When TiNbCo$_{2}$Pt$_{2}$Al$_{2}$ (space group Pmmm) (1/1 superlattice) is calculated with SCAN (remark: doubtful: it includes the strain energy of another functional's geometry), the formation energy is -0.68 eV per atom.
When Co$_{2}$Ni$_{2}$SiGe$_{3}$ (space group P1) (2/2 superlattice) is calculated with GGA-PBE, the average distance from Co to its 10 nearest neighbors is 2.547 Å.
We ran GGA-PBE on AlInMnNi (space group P4/mmm) (4 + 4 superlattice) and found that its magnetization M is 0.65 μB per atom.
We ran GGA-PBE on NaLiZn$_{3}$Te$_{4}$ (space group F$\bar{4}$3m) (2/2 superlattice) and found that its m$_{e}$* is 0.11 mₑ.
When NbWMo$_{2}$C$_{2}$Si$_{2}$ (space group P3m1) (2/2 superlattice) is calculated with GGA-PBEsol, the calculated E$_{g}$ is 0.00 eV.
We ran HSE on a freestanding sheet of BSb (bilayer, one layer rotated by 180°, Sb at the hollow site) and found that its calculated E$_{g}$ is 0.00 eV.
We ran vdW-DF-cx on MnFe2Co (space group Pmmm) and found that its density of states within about 0.4 eV of the Fermi energy is 1.054 states/eV per atom, its electron spin polarization in an energy window around E$_{F}$ is 37.38 % and its largest atomic spin magnetic moment is 2.420 μB.
We ran HSE on a freestanding sheet of GeSc$_{2}$Se$_{2}$Te$_{2}$ (parallel bilayer, Se-on-Te stacking) (remark: doubtful: the step to a band edge, which was taken from another method's bands, may not hold here) and found that its workfunction is 5.57 eV.
We ran r2SCAN+rVV10 on AlW$_{2}$ (space group Fmmm) and found that its calculated E$_{g}$ is 0.00 eV.
We ran GGA-PBE on Co2Ni2CuPd (space group P3m1) (1 + 1 superlattice) and found that its density of states within about 0.4 eV of the Fermi energy is 1.176 states/eV per atom, its electron spin polarization in an energy window around E$_{F}$ is -66.72 % and its largest atomic spin magnetic moment is 1.821 μB.
When InGaNAs (space group Pmm2) is calculated with GGA-PBE, the formation energy is 0.01 eV per atom.
When Al$_{4}$SbAsBi$_{2}$ (space group P$\bar{4}$m2) (2/2 superlattice) is calculated with MACE-MPA-0 (machine-learned potential), the cell volume per atom is 29.7 Å^3/atom.